Calculated properties

Calculations on YbHgO2 (P2/c) with HSEsol yield a mean atomic volume of 16.6 Å^3/atom.

Calculations on Cr2SnSe5 (P-1) with r2SCAN+rVV10 yield a formation energy from the elements of -0.68 eV/atom.

With r2SCAN+U, we obtain for Mn1 O3 Zr1 (Ibca, orthorhombic) a mass per unit volume of 5.13 g/cm^3 and an energy relative to competing phases of 37 meV atom⁻¹.

With HSE06, we obtain for Ba3 O9 Sc4 (P63/m, hexagonal) a mean atomic volume of 14.5 Å^3/atom.

Calculations on B2 Cu1 O4 (P-1, triclinic) with r2SCAN+U yield a bulk modulus B0 of 168 GPa.

With r2SCAN, we obtain for the (11-23) surface plane of Al1 Co3 Ni1 Si3 (R3, rhombohedral) (NM calculation) a surface formation energy of 2.15 J/m^2.

Calculations on Bi1 Ga3 O6 (Pna21, orthorhombic) (NM calculation) with r2SCAN+U+rVV10 yield a mass per unit volume of 7.32 g/cm^3.

With r2SCAN, we obtain for the (01-15) surface plane of Ba1 Mo1 O3 (R-3m, rhombohedral) a surface formation energy of 1.14 J/m^2.